| compound | space group | system | theory | remark | result |
|---|---|---|---|---|---|
| MoO₂I₂(g) + (CH₃)₂NNH₂(g) → MoO₂(CH₃N(CH₃)NH)I(g) + HI(g) | - | - | PW6B95-D3(BJ)//ωB97X-D3(BJ) | the same calculation in ωB97M-V missed its lab check on activation energies | ΔH‡(298 K) relative to separated reactants on the singlet surface 8.6 kJ/mol |
| Pd_6 on the (101) surface of α-cristobalite SiO₂ bearing 4.9 F atoms per nm² | - | minimum-energy configuration found, non-reacted with the surface | HSE06+D3(BJ)//r2SCAN+rVV10 | the same calculation in r2SCAN+rVV10 missed its lab check; includes a change of depth between the clusters | energy cost of dividing into two surface-bound clusters with 4 and 2 atoms 2.47 eV |
| indium zinc oxide (amorphous, 1 In per 1 Zn) | - | O atom (bonded to 4 In; 3.23 Å from the defect) at interstitial H (charge -1; as a hydroxyl; nearest metals Zn at 2.5 Å, In at 2.6 Å, In at 2.8 Å, Zn at 2.8 Å and In at 3.5 Å) | HSE06 on r2SCAN geometries | such values missed their lab check; a learned potential made the glass; it may ionize in a larger cell; metals trap two of the electrons, and in HSE06 such forms are almost never as stable as charge +1; includes a lasting rearrangement of the glass | oxygen-17 quadrupolar coupling C_Q 3.14 MHz |
| TaN | P-6m2 | cleavage through a sheet of interstitial C in the (10-10) plane, WC-type structure, 2.95 C per nm² or 1 per 4 primitive cells of the plane, neutral cell, cut between atomic planes 1.70 Å apart, with N outermost on one side and Ta on the other | DFT (r2SCAN) | not checked against measurements; r2SCAN probably overstates the clean faces' magnetism; the clean faces are a reconstruction, which may need heat to form | change in relaxed ideal work of fracture per C atom (energy at the new surface minus that in the bulk, negative if embrittling) -2.68 eV; relative change in relaxed work of separation with respect to the pure crystal -30.4 %; relaxed work of separation W_sep (both surfaces combined) 2.90 J m-2 |
| gaseous Ru(dmpd)2 | - | name: bis(2,4-dimethylpentadienyl)ruthenium | binary-encounter-Bethe (BEB) theory on G0W0 levels//ωB97X-D3(BJ) | not checked against measurements | total electron impact ionisation cross-section at 8 eV 0.264 Å²; total electron impact ionisation cross-section at 10 eV 2.15 Å²; total electron impact ionisation cross-section at 12 eV 4.58 Å²; total electron impact ionisation cross-section at 15 eV 9.70 Å²; total electron impact ionisation cross-section at 20 eV 19.9 Å²; total electron impact ionisation cross-section at 30 eV 33.9 Å² |
| single Zr adatom on bare CoSi2(111), ending in a Si-Co-Si trilayer | - | - | transition-state theory on r2SCAN+rVV10 | this method missed its lab check on barriers | single-path hopping rate in the most favorable direction at 25 °C 5.7e-16 s⁻¹; single-path hopping rate in the most favorable direction at 100 °C 2.4e-10 s⁻¹; single-path hopping rate in the most favorable direction at 250 °C 0.00060 s⁻¹; single-path hopping rate in the most favorable direction at 400 °C 2.1 s⁻¹ |
| gas-phase insertion SiH(N(CH3)2)3 + GeH2 → CH3N(CH3)Si(GeH3)(N(CH3)2)N(CH3)CH3 | - | - | transition-state theory with Eckart tunneling on r2SCAN-D4//ωB97X-D3(BJ) | the same calculation in ωB97M-V missed its lab check on rates; overstated, as the saddle lies below the reactants; may be far slower at low pressure | log10 k at 100 °C (high-pressure limit, k in cm³ molecule⁻¹ s⁻¹) -9.5; log10 k at 200 °C (high-pressure limit, k in cm³ molecule⁻¹ s⁻¹) -9.5; log10 k at 300 °C (high-pressure limit, k in cm³ molecule⁻¹ s⁻¹) -9.6; log10 k at 400 °C (high-pressure limit, k in cm³ molecule⁻¹ s⁻¹) -10.0 |
| low-density amorphous structure of InGaZnO₄ at 5.24 grams per cubic centimetre | - | In atom (neighbours O at 2.08, 2.12 and 2.14 Å; nearest metal Zn at 3.08 Å; 2.92 Å from the defect) with the most spin in its sphere at an O vacancy holding one H (charge 0; as H on metal; the missing O was bonded to 2 Ga and 1 Zn; nearest metals Ga at 1.8 Å, Ga at 1.8 Å, In at 3.0 Å, Zn at 3.1 Å and Zn at 4.0 Å) | HSE06 on r2SCAN geometries | a learned potential made the glass; this form is never the stable one in HSE06 | l = 0 component of the spin population in the atom's PAW augmentation sphere 0.257 electrons; p-projected spin density integrated over the atomic PAW sphere 0.104 electrons; net spin of d character in the atom's projector augmented-wave sphere -0.002 electrons |